Compound & Symmetry & System & Functional & Remark & Result \\
\hline
WSi₂ & I4/mmm & freestanding [001]-oriented nanowire, 0.44 nm in diameter,, 9 atoms per repeat, as W3Si6, 300 K, current along the wire & DFT (r2SCAN) & not checked against measurements; partly reconstructed from the ideal cut; magnetic here, unlike the bulk, perhaps spuriously; another spin state competes & ballistic conductance (Fermi level shifted by -0.2 eV) 1.73 G₀; ballistic conductance (Fermi level shifted by -0.1 eV) 1.51 G₀; ballistic conductance (Fermi level shifted by +0.1 eV) 1.48 G₀; ballistic conductance (Fermi level shifted by +0.2 eV) 1.48 G₀ \\
RuAl & Pm-3m & free-standing 1.52 nm diameter [110] nanowire, 58 atoms per repeat, as Al29Ru29, 300 K, current along the wire & DFT (r2SCAN) & not checked against measurements; magnetic here, unlike the bulk, perhaps spuriously; functionals differ widely on its moments; the k-mesh may miscount a channel & ballistic conductance 13.4 G₀; ballistic conductance per cross-sectional area 0.570 ×10¹⁵ S/m²; ratio to the bulk's ballistic conductance per area 0.419; ratio to the bulk's conductivity (at the same constant relaxation time) 0.212; share of the ballistic conductance in the majority spin channel 51 % \\
W & Im3̄m & freestanding [100]-oriented nanowire, 0.44 nm in diameter,, 3 atoms per repeat, 300 K, current along the wire & PBEsol on rescaled r²SCAN geometries & not checked against measurements & ballistic conductance 3.37 G₀; ballistic conductance per cross-sectional area 1.74 ×10¹⁵ S/m²; ratio to the bulk's ballistic conductance per area 1.76; ratio to the bulk's conductivity (at the same constant relaxation time) 0.737; share of the ballistic conductance in the majority spin channel 38 % \\
MoSi₂ & I4/mmm & freestanding [110]-oriented nanowire, 0.58 nm in diameter,, 9 atoms per repeat, as Mo3Si6, 300 K, current along the wire & PBEsol on rescaled r²SCAN geometries & not checked against measurements; partly reconstructed from the ideal cut & ballistic conductance (Fermi level shifted by -0.2 eV) 2.14 G₀; ballistic conductance (Fermi level shifted by -0.1 eV) 0.857 G₀; ballistic conductance (Fermi level shifted by +0.1 eV) 0.880 G₀; ballistic conductance (Fermi level shifted by +0.2 eV) 1.85 G₀ \\